First-principles data

* gas-phase dissociative electron attachment e⁻ + RuCp(SiH3)(CO) → RuCp(SiH3)⁻ + CO: r2SCAN-D4//ωB97X-D3(BJ) (remark: not checked against measurements; a ground state's spin is unsure) 0 K thermochemical limit for the reaction 2.03 eV
* the gas-phase dissociative electron attachment e⁻ + TiF2 → TiF + F⁻: PBE0-D3(BJ)//ωB97X-D3(BJ) (remark: not checked against measurements) 0 K thermochemical limit for the reaction 3.04 eV
* gas-phase ion-pair formation e⁻ + SiEt2Cl2 → SiEtCl2⁻ + C2H5⁺ + e⁻: CCSD(T)//ωB97X-D3(BJ) (remark: not checked against measurements) 0 K thermochemical limit for the reaction 9.71 eV
* polar dissociation of an isolated GeCl<sub>2</sub>(NH<sub>3</sub>) molecule to GeCl<sub>2</sub>⁻ and NH<sub>3</sub>⁺ by electron impact: PBE0-D3(BJ)//ωB97X-D3(BJ) (remark: not checked against measurements) 0 K thermochemical limit for the reaction 9.42 eV
* gas-phase ion-pair formation e⁻ + Ru(EtCp)Me → Ru(EtCp)⁺ + CH3⁻ + e⁻: r2SCAN-D4//ωB97X-D3(BJ) (remark: not checked against measurements) 0 K thermochemical limit for the reaction 8.59 eV
* gas-phase ion-pair formation e⁻ + ZrF4(thf) → ZrF3(thf)⁺ + F⁻ + e⁻, thf: tetrahydrofuran: ωB97M-V//ωB97X-D3(BJ) (remark: not checked against measurements) 0 K thermochemical limit for the reaction 8.93 eV
* gas-phase dissociative ionization e⁻ + SnMe2Cl2 → SnMe2Cl + Cl⁺ + 2 e⁻: ωB97M-V//ωB97X-D3(BJ) (remark: not checked against measurements) 0 K thermochemical limit for the reaction 17.04 eV
* gas-phase electron-impact dissociative ionization CHClBrI + e⁻ → Cl⁺ + CHBrI + 2e⁻: ωB97M-V//ωB97X-D3(BJ) 0 K thermochemical limit for the reaction 16.17 eV
* gas-phase dissociative electron attachment e⁻ + SiHMeCl → SiHMe + Cl⁻: r2SCAN-D4//ωB97X-D3(BJ) (remark: not checked against measurements) 0 K thermochemical limit for the reaction 0.52 eV
* the gas-phase dissociative electron attachment e⁻ + TiF3 → TiF2 + F⁻: r2SCAN-D4//ωB97X-D3(BJ) (remark: not checked against measurements) 0 K thermochemical limit for the reaction 3.17 eV
* gas-phase dissociative electron attachment e⁻ + Mo(iPrCp)2H2 → Mo(iPrCp)2H⁻ + H: r2SCAN-D4//ωB97X-D3(BJ) (remark: not checked against measurements) 0 K thermochemical limit for the reaction 2.04 eV
* gas-phase dissociative ionization e⁻ + PtMe2(cod) → PtMe(cod)⁺ + CH3 + 2 e⁻, cod: 1,5-cyclooctadiene: B2GP-PLYP-D3(BJ)//ωB97X-D3(BJ) (remark: not checked against measurements) 0 K thermochemical limit for the reaction 8.92 eV
* gas-phase dissociative ionization e⁻ + RhMe(CO)4 → RhMe(CO)3⁺ + CO + 2 e⁻: ωB97M-V//ωB97X-D3(BJ) (remark: not checked against measurements; far from the other functionals) 0 K thermochemical limit for the reaction 8.50 eV
* the gas-phase dissociative ionization e⁻ + SnO → Sn + O⁺ + 2 e⁻: ωB97M-V//ωB97X-D3(BJ) (remark: not checked against measurements; an atom's spin-orbit lowering may be too small) 0 K thermochemical limit for the reaction 19.03 eV
* the gas-phase dissociative ionization e⁻ + GeF4(PH3) → GeF4⁺ + PH3 + 2 e⁻: B2GP-PLYP-D3(BJ)//ωB97X-D3(BJ) (remark: not checked against measurements) 0 K thermochemical limit for the reaction 15.03 eV
* gas-phase dissociative ionization e⁻ + WCp(NO) → WCp + NO⁺ + 2 e⁻: r2SCAN-D4//ωB97X-D3(BJ) (remark: not checked against measurements; a ground state's spin is unsure; a structure keeps a stray imaginary mode) 0 K thermochemical limit for the reaction 13.87 eV
* gas-phase dissociative ionization e⁻ + PMe2(SMe) → PMe2 + SMe⁺ + 2 e⁻: PBE0-D3(BJ)//ωB97X-D3(BJ) (remark: not checked against measurements) 0 K thermochemical limit for the reaction 11.92 eV
* gas-phase ion-pair formation e⁻ + GeMe2Cl → GeMeCl⁺ + CH3⁻ + e⁻: r2SCAN-D4//ωB97X-D3(BJ) (remark: not checked against measurements) 0 K thermochemical limit for the reaction 10.46 eV
* gas-phase electron-impact dissociative ionization GeHFCl<sub>2</sub> + e⁻ → H⁺ + GeFCl<sub>2</sub> + 2e⁻: ωB97M-V//ωB97X-D3(BJ) (remark: not checked against measurements) 0 K thermochemical limit for the reaction 16.82 eV
* F-atom loss on electron ionization of gaseous TaOF (products: TaO⁺ + F + 2 e⁻): B2GP-PLYP-D3(BJ)//ωB97X-D3(BJ) (remark: not checked against measurements) 0 K thermochemical limit for the reaction 13.73 eV
* the gas-phase dissociative ionization e⁻ + AlH(OEt) → Al(OEt) + H⁺ + 2 e⁻: B2GP-PLYP-D3(BJ)//ωB97X-D3(BJ) (remark: not checked against measurements) 0 K thermochemical limit for the reaction 15.00 eV
* the gas-phase dissociative electron attachment e⁻ + PtCl2(CO)2 → PtCl(CO)2 + Cl⁻: PBE0-D3(BJ)//ωB97X-D3(BJ) (remark: not checked against measurements) 0 K thermochemical limit for the reaction -0.19 eV
* gas-phase dissociative ionization e⁻ + nPrNH2 → NH2CH2CH2 + CH3⁺ + 2 e⁻, parent molecule: propylamine: PBE0-D3(BJ)//ωB97X-D3(BJ) 0 K thermochemical limit for the reaction 13.68 eV
* electron-impact ion-pair formation from gas-phase AsOF<sub>3</sub> giving AsOF<sub>2</sub>⁺ and F⁻: PBE0-D3(BJ)//ωB97X-D3(BJ) (remark: not checked against measurements) 0 K thermochemical limit for the reaction 11.98 eV
* process SiCl<sub>3</sub>(NiPr<sub>2</sub>)(g) + e⁻ → SiCl<sub>3</sub>(g) + NiPr<sub>2</sub>⁺(g, rearranged) + 2e⁻: r2SCAN-D4//ωB97X-D3(BJ) (remark: not checked against measurements) 0 K thermochemical limit for the reaction 8.96 eV
* gas-phase dissociative ionization e⁻ + SiH3CH2SiH2Me → SiH3CH2SiH2⁺ (rearranged) + CH3 + 2 e⁻, parent molecule: 1,3-disilabutane: B2GP-PLYP-D3(BJ)//ωB97X-D3(BJ) (remark: not checked against measurements) 0 K thermochemical limit for the reaction 10.31 eV
* electron-impact ion-pair formation from gas-phase Si<sub>2</sub>H<sub>5</sub>Cl giving Si<sub>2</sub>H<sub>5</sub>⁺ and Cl⁻, parent molecule: chlorodisilane: B2GP-PLYP-D3(BJ)//ωB97X-D3(BJ) (remark: not checked against measurements) 0 K thermochemical limit for the reaction 8.50 eV
* gas-phase dissociative ionization e⁻ + BCl(OiPr) → BCl + OiPr⁺ (rearranged) + 2 e⁻: CCSD(T)//ωB97X-D3(BJ) (remark: not checked against measurements) 0 K thermochemical limit for the reaction 9.79 eV
* gas-phase ion-pair formation e⁻ + Ni(acac) → Ni⁺ + acac⁻ + e⁻, acac: acetylacetonato: PBE0-D3(BJ)//ωB97X-D3(BJ) (remark: not checked against measurements) 0 K thermochemical limit for the reaction 9.05 eV
* gas-phase dissociative ionization e⁻ + Hf(NMe2)2(OiPr) → Hf(NMe2)(OiPr)⁺ + NMe2 + 2 e⁻: ωB97M-V//ωB97X-D3(BJ) (remark: not checked against measurements) 0 K thermochemical limit for the reaction 9.56 eV
* dissociative electron attachment to gas-phase CrI<sub>2</sub> yielding CrI⁻ + I: r2SCAN-D4//ωB97X-D3(BJ) (remark: not checked against measurements; a ground state's spin is unsure) 0 K thermochemical limit for the reaction 1.09 eV
* the gas-phase dissociative electron attachment e⁻ + RuOI2 → RuI2⁻ + O: CCSD(T)//ωB97X-D3(BJ) (remark: not checked against measurements; some of this molecule's thresholds have a large triples correction; a ground state's spin is unsure) 0 K thermochemical limit for the reaction 1.67 eV